First-principles data

We ran DFT-r2SCAN on SrGe₅Te₆ (C2/m, No. 12) (remark: doubtful) and found that its hole mass (harmonic mean over directions) is 0.102 m_e.
We ran DFT-PBEsol on RuCo₅Cu₂ (P6̄m2, No. 187) (applied [112̄0]–[0001] shear of +3.38%) and found that its mean distance to the nearest neighbour is 2.435 Å, its shortest distance from Co to its first shell of neighbours is 2.390 Å and its longest distance from Co to its first shell of neighbours is 2.582 Å.
We ran DFT-HSE06 on K₂YAsO₄ (P2/m, No. 10) and found that its onset of strong absorption (10 per μm) is 4.573 eV, its reflectance at 589 nm is 13.91 %, its refractive index at 589 nm is 2.190, its extinction coefficient at 589 nm is 0.000, its refractive index at 193 nm is 2.199 and its extinction coefficient at 193 nm is 0.770.
We ran r2SCAN+D3(BJ) on HfTiS3Se (Cm) (+3.6% shear strain between [001] and [010]) and found that its energy relative to the unstrained cell is 4.945 meV/atom and its shear stress is 2.071 GPa.
We ran MACE-MPA-0 (machine-learned potential) on Pd₆NiAg (P4/mmm, No. 123) (+1% [001] uniaxial strain, lateral dimensions fixed) and found that its energy relative to the unstrained cell is 0.805 meV/atom and its uniaxial stress, positive in tension is 1.675 GPa.
We ran rev-vdW-DF2 on C3FN (P21/m) (at 3 GPa) and found that its electron effective mass is 1.18 m_e.
When TiSe2 (R-3m) is calculated with vdW-DF2, the density of states within about 0.2 eV of the Fermi level is 0.304 states/eV per atom.
We ran MACE-MPA-0 (machine-learned potential) on LaCrCl₂F₄ (I4/mmm, No. 139) (+1% equibiaxial strain in (001)) and found that its volume is 24.3 Å³/atom.